Within PBEsol, a two-dimensional crystal of Cl2NiO8 is found to have an ionization energy of 7.8 eV.
Within PBE, a two-dimensional crystal of Mo3S5Te (remark: doubtful) is found to have an ionization energy of 5.5 eV.
Within PBEsol, a two-dimensional crystal of tungsten ditelluride (strained +1% along both in-plane axes) is found to have an ionization energy of 4.8 eV.
Within HSE06@PBE, a two-dimensional crystal of S2Se4Sn3 (uniaxial strain of +2% in the sheet plane, transverse to the shortest primitive vector) is found to have an ionization energy of 6.8 eV.
Within PBE, a two-dimensional crystal of PtSSe (remark: doubtful) is found to have an ionization energy of 6.3 eV.
A two-dimensional crystal of arsenic trioxide was studied in PBE, where its ionization energy equals 6.2 eV.
Within PBE, a sheet of SnGe5Te3Se3 (remark: doubtful) is found to have an ionization energy of 4.2 eV.
Within PBE, a sheet of SnPt3S2Se6 (+1.6% uniaxial strain along a shortest lattice vector) is found to have an ionization energy of 5.6 eV.
Within LDA, a two-dimensional crystal of MoSe4W is found to have an ionization energy of 5.5 eV.
Within HSEsol, a two-dimensional crystal of AsCrS4 (strained +2.25% along both in-plane axes) (remark: not the ground state) is found to have an ionization energy of 6.9 eV.
Within PBE0@PBE, a two-dimensional crystal of BiSbSeTe2 (strained +3% along both in-plane axes) (remark: doubtful) is found to have an ionization energy of 6.0 eV.
A sheet of Mg4I5Br3 (+3% biaxial strain in its plane) was studied in PBEsol, where its ionization energy equals 6.7 eV.
A sheet of Bi2P2SeS3Te2 was studied in revPBE (remark: doubtful), where its ionization energy equals 5.3 eV.
A two-dimensional crystal of BiScSeTe2 (+4.8% uniaxial strain along the shortest lattice vector) was studied in PBE, where its ionization energy equals 5.5 eV.
Within HSE06@PBE, a two-dimensional crystal of In2SSe (strained -1.5% along both in-plane axes) (remark: doubtful) is found to have an ionization energy of 6.8 eV.
A two-dimensional crystal of lead(II) oxide was studied in rSCAN, where its ionization energy equals 5.0 eV.
Within PBEsol, a two-dimensional crystal of MoS4W is found to have an ionization energy of 5.8 eV.
Within HSE06@PBE, a two-dimensional crystal of germanium monosulfide (+0.75% uniaxial strain along the shortest lattice vector) is found to have an ionization energy of 5.5 eV.
A two-dimensional crystal of boron antimonide was studied in PBEsol+D3(BJ), where its ionization energy equals 4.5 eV.
Within HSE06@PBE, a two-dimensional crystal of Sb2Se2Te (strained +1.5% along both in-plane axes) (remark: doubtful) is found to have an ionization energy of 5.3 eV.
Within HSE06, a sheet of HfSnSeS3 is found to have an ionization energy of 7.0 eV.
Within PBE, a two-dimensional crystal of GeSe4Sn is found to have an ionization energy of 5.8 eV.
Within TPSS, a two-dimensional crystal of indium(I) chloride is found to have an ionization energy of 5.2 eV.
A sheet of GeSb2S2Te2 (-1.6% biaxial strain in its plane) was studied in rVV10 (remark: doubtful), where its ionization energy equals 6.3 eV.